Calculated properties

Calculations on CoCp(CO)2 adsorbed on bare β-Ga2O3(010) (molecular adsorbate, areal density 0.73 nm⁻²) with ωB97M-V//r2SCAN+rVV10 (remark: not checked against measurements; the surface is metastable, as it has a lower form; a bond of the surface opens) yield an adsorption energy (negative if bound) of -2.60 eV.

With HSE06 on r2SCAN+rVV10 geometries, we obtain for perovskite-phase SrZrO₃ with Sn occupying 4 of the Zr sites in 8 formula units (a single unstressed quasi-random cell) (remark: not checked against measurements) an energy relative to 0.5 perovskite SrZrO3 + 0.5 perovskite SrSnO3 of -37.6 meV per formula unit.

With rev-vdW-DF2, we obtain for SiFN(CH₃)₂* → N(CH₃)₂* + SiF* on the Si/Ti-terminated C54-TiSi₂(131) surface, indexed with a < b < c (remark: not checked against measurements) a reaction energy (each species adsorbed separately) of 0.36 eV.

Calculations on Ga on As's site near the interface of pseudomorphic In0.5Ga0.5As on InP(001) (3.8 Å into the In0.5Ga0.5As from interface 1, at a site bonded to 2 Ga + 2 In) with HSE06 (remark: one site in one model) yield a net spin moment (charge state +1) of 1 μB, a length of the Ga atom's shortest bond, to Ga (charge state +1) of 2.430 Å, an intrinsic atomic orbital (IAO) charge of the Ga atom (charge state +1) of -0.07 e and a largest Hirshfeld spin of one atom, on Ga (charge state +1) of 0.22 μB.

Calculations on out-diffusion of nitrogen at the (10-11) face of ruthenium (adsorbate density 10.6 N nm⁻² (7/cell), subsurface-to-surface path of the weakest-bound atom between its lowest-energy sites, initial depth up to 2.15 Å, remaining adsorbates on the surface) with rev-vdW-DF2 (remark: not checked against measurements; the highest saddle may be that of a move along the surface) yield an overall barrier (without zero-point energy) of 1.20 eV, a zero-point correction to the barrier of -0.05 eV and a rate prefactor (300 °C) of 1.1e+13 s⁻¹.

With optB88-vdW on rev-vdW-DF2 geometries, we obtain for an ordered monolayer of the thiol C6H6S (R-SH → RS* + ½ H2, R = phenyl) on pristine (0001) facet of Re (5.08 molecules/nm², 2 per cell) (remark: not checked against measurements) a reaction energy per molecule (from the uncoated surface and the gas, negative if favourable) of -2.21 eV.

Calculations on one triplet O2 molecule in amorphous phase of SnO₂ (lowest-energy solute site in one amorphous cell, centred 2.3 Å from the nearest atom of the solute-free host, minimum solute–host separation r(O–O) = 2.39 Å) with r2SCAN+rVV10 (remark: not checked against measurements; a learned potential made the glass; the search can miss sites where the gas takes an electron or reacts) yield a solution energy (from the free gas, negative if bound) of 0.62 eV and a zero-point correction to the solution energy of 0.05 eV.

With RPBE, we obtain for aluminum diffusing through bulk copper (remark: the same calculation in r2SCAN missed its lab check) an activation energy including any defect formation of 1.64 eV.